Computed values

MACE-MPA-0 (machine-learned potential) predicts that In substituting for Cd in MgCdSe2 (Pmc21) (1 in 8) has a substitution energy E_sub of 0.66 eV.

r²SCAN+SOC gives a (0001)-oriented surface of Pt-Al compound Pt3Al2 (#194) (19.4 Å thick layer) an average DOS within approximately ±0.2 eV of the Fermi level of 0.281 states/eV per atom.

MS-B86bl gives Sn_Ga (5-fold site) in La-Ir-Pt-Ga compound LaIrPtGa2 (#67) (1 out of 12) (remark: doubtful: it includes the strain energy of another functional's geometry) a substitution energy E_sub of 0.53 eV.

hybrid DFT (HSE06) predicts that Se_Sb (site 1 of 6) in In5Al3As2Sb6 (#6) (1 out of 12) has a calculated largest E_g near the Fermi energy of 0.285 eV and a calculated electronic gap between occupied and empty levels of 0.000 eV.

HISS+SOC predicts that the (110) surface of Ba2CdTeO6 (Fm-3m) (5.9 Å film) (remark: doubtful: it includes the strain energy of another functional's geometry) has an E_surf of 1.10 J m-2.

SevenNet-l3i5 (machine-learned potential) gives O_i^× in Cu-Al compound CuAl4 (#139) (25-atom simulation cell, Al-rich chemical potentials) an E_f of -3.23 eV.

DFT (r2SCAN) predicts that Sn_Ga in gold gallium sulfide (AuGaS2) (#9) (1 out of 8) has a total spin moment per cell of 1 μB and a maximum atom-resolved spin moment of 0.174 μB.

DFT (PBEsol) predicts that a (110)-oriented surface of CuAsO4 (#109) (9.0 Å thick layer) has a CBM depth below vacuum of 7.44 eV.